Crystal & System & Method & Ionization energy [eV] \\
\hline
T2-MgAl$_{2}$C$_{2}$(0001) & Al termination above C, from the bulk band edges & HSE & 4.03 \\